DFT results

Task: estimate the MACE-MPA-0 (machine-learned potential) result for TiNbV<sub>4</sub> in F-43m.
Answer: Voigt–Reuss–Hill shear modulus 60.24 GPa, isotropic Young's modulus in the Voigt–Reuss–Hill (VRH) scheme 159.6 GPa, C<sub>11</sub> 227.4 GPa, C<sub>12</sub> 114.1 GPa, C<sub>44</sub> 62.74 GPa and ν<sub>H</sub> 0.325

Q: What does GGA-PBEsol give for CuInZrSe<sub>3</sub> in P2<sub>1</sub>/m?
A: The Voigt–Reuss–Hill shear modulus is 24.92 GPa, the isotropic Young's modulus in the Voigt–Reuss–Hill (VRH) scheme is 61.58 GPa, the ν<sub>H</sub> is 0.236, the polycrystalline longitudinal sound velocity is 3.446 km/s, the aggregate shear-wave velocity V<sub>S</sub> is 2.027 km/s and the elastic-constant Debye temperature T<sub>D</sub> is 234.8 K.

Task: estimate the PET-OMAD-S+D3(BJ) (machine-learned potential) result for Hf2ZrTiS4Se4 in P1.
Answer: Voigt–Reuss–Hill shear modulus 32.91 GPa, isotropic Young's modulus in the Voigt–Reuss–Hill (VRH) scheme 80.03 GPa, highest zone-center phonon frequency of the computed cell 327.9 cm^-1 and ν<sub>H</sub> 0.216

Q: What does MACE-MPA-0+D3(BJ) (machine-learned potential) give for AgZn<sub>2</sub>I<sub>5</sub> in P1?
A: The Voigt–Reuss–Hill shear modulus is 6.49 GPa, the isotropic Young's modulus in the Voigt–Reuss–Hill (VRH) scheme is 16.59 GPa, the highest zone-center phonon frequency of the computed cell is 198.4 cm^-1, the ν<sub>H</sub> is 0.278, the polycrystalline longitudinal sound velocity is 2.043 km/s and the aggregate shear-wave velocity V<sub>S</sub> is 1.132 km/s.

Q: What does GGA-PBEsol give for NaCaAsO<sub>4</sub> in I-4?
A: The Voigt–Reuss–Hill shear modulus is 11.14 GPa, the isotropic Young's modulus in the Voigt–Reuss–Hill (VRH) scheme is 30.44 GPa, the C<sub>11</sub> is 63.73 GPa, the C<sub>12</sub> is 34.81 GPa and the C<sub>13</sub> is 30.08 GPa.

Task: estimate the GGA-PBEsol result for LuWN<sub>3</sub> in R3c.
Answer: Voigt–Reuss–Hill shear modulus 45.72 GPa, isotropic Young's modulus in the Voigt–Reuss–Hill (VRH) scheme 127.1 GPa, C<sub>11</sub> 390.1 GPa, C<sub>12</sub> 197.3 GPa and C<sub>13</sub> 118.7 GPa

Task: estimate the PET-OMat-S (machine-learned potential) result for VNi2Ag in P4/mmm.
Answer: Voigt–Reuss–Hill shear modulus 47.05 GPa, isotropic Young's modulus in the Voigt–Reuss–Hill (VRH) scheme 127.6 GPa, C<sub>11</sub> 228.3 GPa, C<sub>12</sub> 90.59 GPa, C<sub>13</sub> 125.8 GPa and C<sub>33</sub> 188.9 GPa

Q: What does PET-OMAD-S (machine-learned potential) give for Y<sub>2</sub>Pt<sub>3</sub>PdGa<sub>2</sub> in P3m1?
A: The Voigt–Reuss–Hill shear modulus is 44.07 GPa, the isotropic Young's modulus in the Voigt–Reuss–Hill (VRH) scheme is 118.5 GPa, the C<sub>11</sub> is 195.5 GPa, the C<sub>12</sub> is 118.0 GPa, the C<sub>13</sub> is 83.30 GPa and the C<sub>33</sub> is 189.9 GPa.

Task: estimate the GGA-PBEsol result for CsRb<sub>5</sub>OTe<sub>2</sub> in Cm.
Answer: Voigt–Reuss–Hill shear modulus 8.94 GPa, isotropic Young's modulus in the Voigt–Reuss–Hill (VRH) scheme 22.49 GPa, highest zone-center phonon frequency of the computed cell 255.7 cm^-1, mixing energy relative to Cs<sub>6</sub>OTe<sub>2</sub> and Rb<sub>6</sub>OTe<sub>2</sub> in the P-3m1 structure 2.859 meV atom⁻¹, ν<sub>H</sub> 0.258 and polycrystalline longitudinal sound velocity 2.565 km/s

Task: estimate the PET-MAD-S 1.6 (machine-learned potential) result for PdZn<sub>2</sub> in P4/mmm.
Answer: Voigt–Reuss–Hill shear modulus 40.37 GPa, isotropic Young's modulus in the Voigt–Reuss–Hill (VRH) scheme 106.0 GPa, highest zone-center phonon frequency of the computed cell 276.2 cm^-1, ν<sub>H</sub> 0.313, polycrystalline longitudinal sound velocity 4.397 km/s and aggregate shear-wave velocity V<sub>S</sub> 2.296 km/s

Task: estimate the PET-OMat-S (machine-learned potential) result for Ti<sub>2</sub>NbIn in P4/mmm.
Answer: Voigt–Reuss–Hill shear modulus 39.19 GPa, isotropic Young's modulus in the Voigt–Reuss–Hill (VRH) scheme 104.4 GPa, C<sub>11</sub> 137.6 GPa, C<sub>12</sub> 99.67 GPa, C<sub>13</sub> 89.60 GPa and C<sub>33</sub> 109.8 GPa

Task: estimate the GGA-PBEsol result for Hg<sub>2</sub>Cd<sub>2</sub>Se<sub>2</sub>TeS in P1.
Answer: Voigt–Reuss–Hill shear modulus 14.46 GPa, isotropic Young's modulus in the Voigt–Reuss–Hill (VRH) scheme 39.61 GPa, ν<sub>H</sub> 0.369, polycrystalline longitudinal sound velocity 3.208 km/s, aggregate shear-wave velocity V<sub>S</sub> 1.462 km/s and elastic-constant Debye temperature T<sub>D</sub> 159.8 K

Q: What does PET-MAD-S 1.6 (machine-learned potential) give for In3Al2As4Sb in R3m?
A: The Voigt–Reuss–Hill shear modulus is 27.78 GPa, the isotropic Young's modulus in the Voigt–Reuss–Hill (VRH) scheme is 71.86 GPa, the C<sub>11</sub> is 97.23 GPa, the C<sub>12</sub> is 39.73 GPa, the C<sub>13</sub> is 33.32 GPa and the C<sub>33</sub> is 115.1 GPa.

Q: What does GGA-PBEsol give for K<sub>2</sub>CaSnGeS<sub>4</sub> in Cm?
A: The Voigt–Reuss–Hill shear modulus is 11.74 GPa, the isotropic Young's modulus in the Voigt–Reuss–Hill (VRH) scheme is 30.75 GPa, the highest zone-center phonon frequency of the computed cell is 327.1 cm^-1, the ν<sub>H</sub> is 0.310, the polycrystalline longitudinal sound velocity is 3.673 km/s and the aggregate shear-wave velocity V<sub>S</sub> is 1.927 km/s.

Q: What does MACE-MPA-0 (machine-learned potential) give for InRh<sub>2</sub>Si in P4/mmm?
A: The Voigt–Reuss–Hill shear modulus is 62.88 GPa, the isotropic Young's modulus in the Voigt–Reuss–Hill (VRH) scheme is 167.4 GPa, the C<sub>11</sub> is 330.9 GPa, the C<sub>12</sub> is 112.7 GPa, the C<sub>13</sub> is 102.0 GPa and the C<sub>33</sub> is 220.5 GPa.

Q: What does MACE-MPA-0 (machine-learned potential) give for TaVGa in Imma?
A: The Voigt–Reuss–Hill shear modulus is 82.71 GPa, the isotropic Young's modulus in the Voigt–Reuss–Hill (VRH) scheme is 213.9 GPa, the ν<sub>H</sub> is 0.293, the polycrystalline longitudinal sound velocity is 5.089 km/s, the aggregate shear-wave velocity V<sub>S</sub> is 2.755 km/s and the elastic-constant Debye temperature T<sub>D</sub> is 368.5 K.